Computed values

compound & case & theory & remark & smallest bonded O–Ru distance [Å] & d_max(O–Ru) [Å] & surface–adsorbate O–C bond length [Å] \\
\hline
0.25 ML O(hcp)/Ru(0001)-(2×2) & surface O atom (bonded to 2 Ru, and to C of the adsorbate; 0.6 Å above the adsorbate-free surface's top heavy atom) beside intact adsorbed benzaldehyde, adsorbed at a surface density of 0.99 × 10¹⁴ per cm² & r2SCAN+rVV10 & a bond of the surface opens & 2.11 & 2.16 & 1.45 \\